Simulation summary

- non-crystalline InGaZnO4, Zn atom (bonded to 4 O; 3.24 Å from the defect) at an O vacancy holding two H (charge 0; as two H on metals; the missing O was bonded to 2 In, 1 Ga and 1 Zn; nearest metals Ga at 2.1 Å, In at 2.2 Å, Zn at 2.3 Å, In at 2.5 Å and Zn at 3.2 Å): LAK on r2SCAN geometries (remark: such values missed their lab check; a learned potential made the glass; the sign means little, as η is near 1) ⁶⁷Zn NQCC (C_Q) -22.6 MHz